DFT results

Calculations on AgGaSiSe4 (space group I-4) with PET-OMAD-S (machine-learned potential) yield a bulk modulus B_0 of 35 GPa.
Calculations on Ta3Cu (space group Pm-3n) with EAM (force field) yield a bulk modulus B_0 of 126 GPa.
Calculations on Ag2ZnSiS3Se (space group Cm) with MACE-MPA-0 (machine-learned potential) yield a bulk modulus B_0 of 55 GPa.
With rev-vdW-DF2, we obtain for LaRh3Al2 (space group P6/mmm) a bulk modulus B_0 of 139 GPa.
Calculations on PbGeO4 (space group P21/c) with WC yield a bulk modulus B_0 of 174 GPa.
Calculations on ordered Rb0.5Li2.5Bi (space group P3m1) with SG4 yield a bulk modulus B_0 of 17 GPa.
With DFT (PBEsol), we obtain for Sc4AgAl3 (space group Pmmm) a bulk modulus B_0 of 84 GPa.
With MACE-MPA-0 (machine-learned potential), we obtain for MnRhTe (space group F-43m) a bulk modulus B_0 of 120 GPa.
With PET-MAD-S 1.6 (machine-learned potential), we obtain for Au2AgCu (space group P4/mmm) a bulk modulus B_0 of 114 GPa.
With MACE-MPA-0 (machine-learned potential), we obtain for Sr4BeCdP2As2 (space group Pm) a bulk modulus B_0 of 33 GPa.
With PET-MAD-S 1.6 (machine-learned potential), we obtain for Sc2YAl2N5 (space group R-3m) a bulk modulus B_0 of 203 GPa.
Calculations on AgLa2Zn3Al4 (space group P-4m2) with PET-MAD-S 1.6 (machine-learned potential) yield a bulk modulus B_0 of 76 GPa.
Calculations on BaSrZnGe (space group Amm2) with PET-OMat-S (machine-learned potential) yield a bulk modulus B_0 of 22 GPa.
Calculations on CaMgAgEu (space group F-43m) with r2SCAN meta-GGA (remark: not the ground state) yield a bulk modulus B_0 of 30 GPa.
With PET-OMAD-S (machine-learned potential), we obtain for SrCa3Cu (space group Pm-3m) a bulk modulus B_0 of 22 GPa.
Calculations on CdSiPBi (space group I212121) with PET-OMat-S (machine-learned potential) yield a bulk modulus B_0 of 47 GPa.